crystal, system, theory, remark, ¹⁷O C_Q [MHz]
low-density amorphous InGaZnO4 (4.75 g/cm³), "O atom (bonded to 2 In and 1 Zn; 3.39 Å from the defect) at an O vacancy (charge 0; the missing O was bonded to 2 In and 1 Ga; nearest metals In at 1.7 Å, Ga at 1.7 Å, In at 1.8 Å, Zn at 3.4 Å and In at 3.8 Å)", LAK on r2SCAN geometries, such values missed their lab check; a learned potential made the glass, 4.91